Calculated properties

Compound & System & Functional & Quadrupole interaction constant eQV_zz/h for zirconium-91 [MHz] & Voronoi atomic spin population ρ [electrons] \\
\hline
monoclinic zirconia & Al_Zr–N_O center, charge +3, spin 1/2, on the O site with 3 Zr at a mean 2.09 Å, about C1 symmetry, nucleus: Zr with 7 O at 2.03 to 2.40 Å, 3.38 Å from the atom with the most spin & DD-PBE0 on HSE06 geometries & -40.7 & 0.005 \\